Computed values

an isolated pair of neutral F and V atoms, lowest electronic state found, spin-unrestricted by scalar-relativistic CCSD(T) (remark: unlike r2SCAN's) -> net number of unpaired spins (0.125 Å apart) 0.00, net number of unpaired spins (0.15 Å apart) 0.00, net number of unpaired spins (1.3 Å apart) 2, net number of unpaired spins (1.4 Å apart) 2